Computed values

When the recoil ejection of HfS4 from the surface of reconstructed clean monoclinic HfO2(001) after replacing O with S at a density of 8.5 per nm² (17.59 eV recoil along the outward surface normal applied to HfS4 as a unit, bridging ligands included, 2 Hf-O and 7 S-Hf surface bonds, Hf 1.38 Å beneath the topmost atom, 1.06 nm² supercell, T = 0 K, single MD trajectory, fragment taken as the kicked atoms with any ligands carried along, less any that detached) is calculated with r2SCAN molecular dynamics, the rise of the departing fragment at 173.79 fs is 3.78 angstrom, the rise of the departing fragment at 194.79 fs is 4.02 angstrom, the rise of the departing fragment at 242.64 fs is 4.53 angstrom and the rise of the departing fragment at 296.81 fs is 5.03 angstrom.
We ran PBEsol on interfacial Ta in the Rh(111)/SiO2(0001) coincidence interface (crystalline SiO2, α-quartz structure, O-terminated) (interfacial solute density of one atom per 0.81 nm², 13:4 surface cells in coincidence at 13.9°, SiO2 side strained by -1.5% and -1.5%) (remark: the same calculation in r2SCAN missed its lab check; an idealized interface, with no sites tried inside the SiO2; may depend strongly on the coverage; the fracture surfaces are metastable; the bare oxygen-rich face may have a lower form) and found that its ΔW_sep per solute atom (Rice-Wang), solute on the Rh fracture surface, negative for embrittlement is 2.06 eV.
We ran r2SCAN on an O atom (bonded to 3 In and 1 Ga; 3.84 Å from the defect) at interstitial H (charge -1; as a hydroxyl; nearest metals Ga at 2.4 Å, In at 2.7 Å, Ga at 2.8 Å, Ga at 3.1 Å and Ga at 3.2 Å) in amorphous indium gallium oxide with an atomic In:Ga ratio of 1:2 (remark: not checked against measurements; a learned potential made the glass; metals trap two of the electrons, and in HSE06 such forms are almost never as stable as charge +1; includes a lasting rearrangement of the glass; without the cell's charged background, about 0.2 eV higher per unit of positive charge; with the core hole its sign may differ) and found that its ΔEB(O 1s, initial state) with respect to the pristine-film O average is -0.43 eV and its defect-induced initial-state shift in the O 1s binding energy of the same atom is -0.17 eV.
When Mn_4/(2×2)-O/Ru(0001) (θ_O = 0.25 ML, O at hcp sites) (no reaction with the surface) is calculated with RPBE (remark: the same calculation in r2SCAN+rVV10 missed its lab check; a larger cell may hold a lower, longer shape; rests on an intact structure that is metastable against reacting with the surface), the energy of the heaped or upright form relative to the flat-lying form is 1.07 eV.
We ran r2SCAN+rVV10 on the reaction O-H* + InEt3 → O-InEt2* + C2H6 (first ligand exchange) on (101) surface of α-cristobalite SiO2 with 4.9 Q³ silanols per nm² (slab area 1.63 nm² per cell) and found that its saddle-point distance R(H···C) of the bond formed in the reaction is 1.52 angstrom, its saddle-point distance R(In···O) of the bond formed in the reaction is 2.64 angstrom, its TS bond length of the scissile O-H bond is 1.13 angstrom, its TS bond length of the scissile In-C bond is 2.41 angstrom and its lower bound on the imaginary barrier frequency ω‡ is 576 cm^-1.
We ran r2SCAN on H_i in the interfacial region of HfO2 on Si(001) (0.8 Å into the amorphous HfO2 from interface 2, the lower (001) face of Si against HfO2, bonded to 1 O at charge +1, bonded to 2 Hf at charge -1, Fermi level at the VBM of Si, against H2 molecules) (remark: one site in one model; its rebonding leaves an atom further out short of a bond; not checked against measurements) and found that its formation energy of the defect with charge q = 0 is 1.31 eV.
When the band of the symmetric Si-Cl stretch of Cl bonded to Si (mixed with the Si-Si stretch of SiH bonded to two Cl and Si; one mode per cell) at the reacting site after the step SiHCl3(g) → SiHCl2* + Cl* (at the two atoms of one dimer (bare Si and bare Si)) on otherwise Cl-covered Si(001)-2×1 (2.4 nm² cell) is calculated with PBEsol (remark: the product may have lower forms), the mean bond distance of the stretching bonds is 2.044 angstrom.
When Co on La's site in hexagonal La2O3 in P-3m1 (charge +3, spin 5/2, about Cs symmetry, nucleus: La with 7 O at 2.32 to 2.75 Å, 3.4 Å from the atom with the most spin, mean of 2 alike) is calculated with PBEsol on HSE06 geometries (remark: hardly checked against measurements for such a metal; a lower, rearranged state exists; not a gapped ground state in this method; the isotropic part lacks core polarization), the ¹³⁹La Fermi contact hyperfine coupling is 7.04 MHz and the lanthanum-139 axial hyperfine parameter b (with A∥ = a + 2b) is 2.65 MHz.
When the reaction of adsorbed Hf(NH)Br to give adsorbed Hf(HBr)N on a slab of HfN(100) terminated by Hf/N is calculated with r2SCAN+rVV10//rev-vdW-DF2 (remark: the same calculation in rev-vdW-DF2 missed its lab check; the path's real top is probably higher; only an estimate, as no saddle converged), the activation energy from the adsorbed reactant is 3.67 eV.
We ran RPBE on r2SCAN geometries on an extra Sb atom in amorphous ZrB2 (relaxed from the largest voids, mean over sites) (remark: not checked against measurements; a learned potential made the glass) and found that its solution energy relative to bulk Sb is 2.17 eV.
We ran PBEsol on r2SCAN geometries on Pt interstitial in a-Al2O3 (q = +2, midgap Fermi level, mean over the most stable site in each supercell) (remark: not checked against measurements; a learned potential made the glass) and found that its solution energy relative to bulk Pt is 3.65 eV and its solution energy with a gas-phase Pt atom as reference is -2.76 eV.
We ran r2SCAN + T-matrix and Boltzmann transport on an As substitutional on O (As_O) in corundum (Al2O3) (neutral spin-1/2 defects at 1×10²⁰ cm⁻³, direction-averaged) (remark: this method missed its lab check; leaves out scattering by the defect's spin or reorientation) and found that its κph at T = 200 K is 40.1 W/(m·K), its κph at T = 400 K is 19.8 W/(m·K) and its κph at T = 600 K is 13.9 W/(m·K).